First-principles data

hexagonal BePo [#186] | DFT-r2SCAN | cell volume per atom: 25 Å3/atom